Simulation summary

Q: What does r²SCAN give for K2CdSnBr6 (R3, no. 146)?
A: The length of lattice vector a is 7.845 Å, the unit-cell edge length c is 19.44 Å, the crystal density is 3.793 g/cm3 and the mean nearest-neighbour distance is 2.903 Å.